formula, space group, system, theory, ionization potential [eV]
Cd2SeTe, P4/nmm, "(100) surface, 8.3 Å film", r2SCAN+D4, 5.07